DFT results

crystal	space group	system	theory	E_vac − EF [eV]
TaFeRhZn	F-43m	(110) surface, 4.2 Å film	vdW-DF	4.32